First-principles data

Zn3HfTi2N6 (space group C2/m); PET-OMat-S (machine-learned potential); softest optical mode frequency at q = 0 (negative if unstable) -162.6 cm^-1
Ba4PBiO (space group I4mm); SevenNet-l3i5+D3(BJ) (machine-learned potential); softest optical mode frequency at q = 0 (negative if unstable) -26.78 cm^-1
hexagonal LiSr₂CuBi₂ (space group P6̄m2); PET-MAD-S 1.6 (machine-learned potential); softest optical mode frequency at q = 0 (negative if unstable) 51.99 cm^-1
tetragonal BeZnGe₂As₄ (space group I4̄), shear strain of +2.25% between the [100] and [001] directions; HSE06; softest optical mode frequency at q = 0 (negative if unstable) 90.32 cm^-1